{"formula": "clean Si(111)-2×2 with adatoms", "case": "band of the Si-P stretch of PH2 bonded to Si (mixed with the motion of the slab's own bonds; one mode per cell) at the reacting site after the step PH3(g) → PH2* + H* (at an adatom and the nearest rest atom (bare Si and bare Si)), 1.5 nm² supercell", "xc": "r2SCAN+rVV10", "remark": "the product may have lower forms", "avg. bond length (stretching bonds) [angstrom]": 2.269, "longitudinal Cartesian force constant between the bonded atoms [eV/Å²]": 9.3, "relative weight of the specified vibration in the band [%]": 77}
{"formula": "CH3C* + O* -> CH2C* + OH* on Rh (111)", "xc": "r2SCAN+rVV10//rev-vdW-DF2", "remark": "not checked against measurements; the slab's lower magnetic state isn't used", "reaction energy with each species adsorbed separately [eV]": 0.43}
{"formula": "the reaction SiBrCl* → SiBr* + Cl* on Si-terminated hexagonal MoSi2(10-11)", "xc": "harmonic transition-state theory on RPBE//rev-vdW-DF2", "log10 of the forward rate coefficient in s⁻¹ at 200 °C": 9.4, "log10 of the forward rate coefficient in s⁻¹ at 300 °C": 9.9, "log10 of the forward rate coefficient in s⁻¹ at 400 °C": 10.2, "common logarithm of the rate constant of the back reaction in s⁻¹ per site, at 300 °C and unit coverages": 6.6}
{"formula": "OH-terminated amorphous SiO2 (4.1 OH nm⁻²)", "case": "band of the symmetric C-H stretch of CH2 bonded to two C (mixed with the symmetric C-H stretch of CH2 bonded to C and Si; one mode per cell) at the reacting site after the step O-H* + Si(nPr)Cl3 → O-Si(nPr)Cl2* + HCl, 1.5 nm² supercell", "xc": "GGA-PBEsol", "remark": "not checked against measurements; one small patch, and a learned potential made the glass; the product may have lower forms", "absolute IR intensity A per cell (E-field perpendicular to the surface) [km/mol]": 0.5}
{"formula": "tetragonal Be2Nb3", "sg": "P4/mbm", "xc": "RPBE + Boltzmann transport", "remark": "the same calculation in r2SCAN missed its lab check; the mean free path is too short for Boltzmann transport to be reliable", "a-axis phonon-limited resistivity at 295 K [uOhm cm]": 49.1, "c-axis phonon-limited resistivity at 295 K [uOhm cm]": 29.8, "ρ_ph,avg at 295 K (average over directions) [uOhm cm]": 40.4}
{"formula": "a single Ru adatom on W(211)", "xc": "GGA-PBEsol", "remark": "the same calculation in r2SCAN+rVV10 missed its lab check on barriers", "adatom migration barrier for hopping in the most favorable direction [eV]": 0.723, "E_d (hopping, second easiest direction) [eV]": 2.028, "adatom–surface atom exchange barrier, E_ex [eV]": 1.866}
{"formula": "hexagonal SiC", "sg": "P63mc", "case": "C primary knock-on atom (PKA), 4H polytype, on one of the polytype's inequivalent sites, bonded to 4 Si, 192-atom cell at 0 K, kicked about 3° off [11-20], 36° from pointing at a bonded neighbour, on a line that passes 0.2 Å from the C atom 3.1 Å ahead, one trajectory after a recoil of 20.6 eV", "xc": "r2SCAN molecular dynamics", "potential energy relative to the perfect crystal at 2.47 fs [eV]": 2.62, "potential energy relative to the perfect crystal at 3.72 fs [eV]": 5.68, "potential energy relative to the perfect crystal at 5.03 fs [eV]": 8.51, "potential energy relative to the perfect crystal at 7.22 fs [eV]": 8.80, "potential energy relative to the perfect crystal at 10.72 fs [eV]": 9.21, "potential energy relative to the perfect crystal at 16.62 fs [eV]": 14.47}
{"formula": "bulk LaF3", "sg": "P-3c1", "case": "etch reaction LaF3(s) + en(g) → LaF3(en)(g) (en = ethylenediamine)", "xc": "HSE06-D3(BJ)//r2SCAN+rVV10", "remark": "only r2SCAN+rVV10 has a lab check's verdict", "overall reaction energy per atom removed [eV]": 2.83}
{"formula": "gas-phase reaction Ga(dmp) → Ga + dmp", "case": "dmp: 3-dimethylaminopropyl", "xc": "a collision-limit estimate on PBE0-D3(BJ)", "remark": "not checked against measurements", "log10 of the upper-bound first-order rate constant (s⁻¹) in the high-pressure limit at 200 °C": -13.5, "log10 of the upper-bound first-order rate constant (s⁻¹) in the high-pressure limit at 300 °C": -8.1, "log10 of the upper-bound first-order rate constant (s⁻¹) in the high-pressure limit at 400 °C": -4.3}
{"formula": "orthorhombic TiSi2", "sg": "Fddd", "case": "vacancy-assisted Ag migration, Si-site substitutional–vacancy pair, vacancy also on the Si site, a shortest and c longest axis", "xc": "RPBE on r2SCAN geometries", "remark": "not checked against measurements", "binding energy of the solute–vacancy pair (positive values mean binding) [eV]": 0.60}
{"formula": "three-layer WS2/MoS2/WS2 vdW heterostack with stacking order AbA-BcB-CbC (lowest layer first)", "case": "stacking order: bottom → top, anions: uppercase, in-plane lattices: strained to match", "xc": "rev-vdW-DF2 with spin-orbit coupling", "remark": "not checked against measurements", "layer-resolved CBM weight (layer 2, numbered bottom to top) [%]": 61, "layer-resolved CBM weight (layer 3, numbered bottom to top) [%]": 10}
{"formula": "AlN(10-10), with one NH2 on each top Al and one H on each top N", "case": "reaction N-AlEt2* + NH3 → N-AlEt(NH2)* + C2H6 (co-reactant's ligand exchange; following N-H* + AlEt3 → N-AlEt2* + C2H6; the grafted Al is bonded to one N and one NH2 of the surface), 0.93 nm² cell", "xc": "transition-state theory on r2SCAN+rVV10", "remark": "this method missed its lab check on barriers; a higher saddle may lie on the way", "log rate (base 10, s⁻¹ per free site) with the gas at 1 Torr as the initial state, at 100 °C": -10.1, "log rate (base 10, s⁻¹ per free site) with the gas at 1 Torr as the initial state, at 200 °C": -7.5, "log rate (base 10, s⁻¹ per free site) with the gas at 1 Torr as the initial state, at 300 °C": -5.8, "log rate (base 10, s⁻¹ per free site) with the gas at 1 Torr as the initial state, at 400 °C": -4.6, "log10 of the rate constant in s⁻¹ from the adsorbed state at 100 °C": -5.1, "log10 of the rate constant in s⁻¹ from the adsorbed state at 200 °C": -1.5}